With r²SCAN, we obtain for the (100) surface plane of trirutile Cr$_2$TeO$_6$ a surface energy per unit area of 1.55 J m⁻².

Calculations on the (010) surface of Hf2Se3 (space group Cc) with r²SCAN yield a work function of 4.30 eV.

Calculations on triclinic Bi$_3$Nb$_{12}$WO$_{36}$ (space group P1, triclinic) with r²SCAN yield a maximum local magnetic moment of 0.38 μB.

Calculations on a (101) slab of orthorhombic AuSc$_{3}$N (space group Imma, no. 74) with r²SCAN yield a surface energy per unit area of 1.54 J m⁻².

With r²SCAN+D4, we obtain for rhombohedral Au$_2$Sb$_3$ (space group R-3m, rhombohedral) a magnetic moment of 0.00 μB/atom.

Calculations on Ge2As2Te5 (space group P-3m1) with HSE yield a calculated band-gap energy of 0.50 eV.

With r²SCAN, we obtain for the (10-10) surface plane of hexagonal Nb$_4$GaC$_2$ (space group P6$_3$/mmc, hexagonal) a work function of 4.18 eV.

Calculations on monoclinic Sb$_2$AsS$_2$ (space group C2/m, monoclinic) with r²SCAN+rVV10 yield a density of 5.18 g/cc, a formation energy with respect to competing phases of -9 meV/atom and a cohesion energy of 3.19 eV atom⁻¹. In the lab, it shows a density of 5.21 g/cm³ (pääkkönenite, X-ray density).

Calculations on Ca2Au17 (space group R-3m) with r²SCAN+rVV10 yield a volume of 19.3 A^3/atom.

With r²SCAN, we obtain for tetragonal FeNi$_5$Al$_2$ (space group P4/mmm, tetragonal) a G of 89 GPa and an elastic modulus of 231 GPa.

Calculations on AgPS (space group Pnma) with r²SCAN yield a density of 4.55 g/cc, a formation energy with respect to competing phases of 35 meV/atom and a cohesion energy of 3.23 eV atom⁻¹.

With r²SCAN, we obtain for orthorhombic CaCdO$_2$ (space group Pnma, orthorhombic) (NSP calculation) a ΔH$_f$ of -2.19 eV atom⁻¹.